Calculated properties

Cu2CaGeS2Te2 (P1) by DFT (PBEsol) => heat of formation -0.56 eV per atom
CaMgPb2P4 (Aem2) by DFT (r2SCAN) => total-energy difference E − E(ordered I-4) 19.84 meV per atom
LaSnO2Br (Cm) by N12 (remark: doubtful) => average electron effective mass 4.14 m_e
Lu2Sc6SbAs7 (Imm2) by SevenNet-l3i5 (machine-learned potential) => lowest zone-center optical phonon frequency (negative if imaginary) 67.31 cm⁻¹
Ag4In3Sn2Sb (P3m1) by SevenNet-l3i5 (machine-learned potential) => average volume per atom 25.0 A^3/atom
Cu2HgGeSe2Te2 (Fmm2) by DFT (PBEsol) => average volume per atom 25.4 A^3/atom
Cr3Si-type Nb3Pt by sX-LDA => density of states within about 0.2 eV of the Fermi energy 0.927 states/eV per atom
In2ScBN4 (R3m) by hybrid DFT (HSE06) => calculated VBM–CBM gap 1.76 eV
C18H10F2N2O4 (P-1), under 2 GPa by r2SCAN+rVV10 => density of states within about 0.4 eV of the Fermi energy 0.076 states/eV per atom
stannite Cu2HgSiTe4 (I-42m), uniaxially strained by -1% along [100] by hybrid DFT (HSE06) => calculated direct gap E_g,dir 0.863 eV, strain energy per atom 0.381 meV per atom, σ (uniaxial, tension positive) -0.361 GPa
Cr8N (P42/mnm) by DFT (PBEsol) => elastic modulus C33 492.2 GPa, elastic modulus C44 113.0 GPa, ν_H 0.313, v_L (polycrystal) 7.728 km s⁻¹, transverse elastic wave velocity in the polycrystal 4.034 km s⁻¹, Debye temperature from elastic wave velocities 610.8 K
ZnHgSSe (P3m1), (10-10) plane strained biaxially by -1.5% by TASK => directionally averaged hole effective mass (harmonic mean) 0.347 m_e